First-principles data

[r2SCAN] Ga for Si in the film (site 5, with 6 Ti and 3 Si as neighbours) at a contact of amorphous Ti0.50Si0.50 on Si, sample 2: volume change on adding the dopant = 0.517 Å^3, residual energy after dopant removal = 0.00044 eV, residual volume change after dopant removal (absolute value) = 0.12 Å^3
[r2SCAN] a-Ti0.50(Si,Ge)0.50/Si0.5Ge0.5 (wide contact sample 3, dopant: Ga on Ge, plane 5, site 8, NN: 1 Ge, 3 Si): volume change on adding the dopant = -0.644 Å^3, residual energy after dopant removal = 0.00062 eV, residual volume change after dopant removal (absolute value) = 0.39 Å^3